Calculated properties

| formula | space group | system | method | result |
|---|---|---|---|---|
| LiNbO3-type magnesium titanate | R3c | -1.5% strain along [0001], no Poisson relaxation | SCAN | E(ε) − E(0) 2.341 meV atom⁻¹; tension-positive uniaxial stress -4.543 GPa |
| NiSi2 | Fm-3m | +3.6% biaxial strain in the (111) plane, other dimensions held | MACE-MPA-0 (machine-learned potential) | E(ε) − E(0) 33.29 meV atom⁻¹; mean biaxial stress (tension positive) 9.971 GPa |
| Mg₃TaN₃ | Cmcm | biaxial ε_∥ = +1%, (100) plane | r²SCAN+SOC | E(ε) − E(0) 0.961 meV atom⁻¹; mean biaxial stress (tension positive) 1.137 GPa |
| stannite-type Cu₂HgGeS₄ | - | biaxial ε_∥ = +0.5%, (110) plane | r²SCAN+SOC | E(ε) − E(0) 0.417 meV atom⁻¹; mean biaxial stress (tension positive) 0.673 GPa |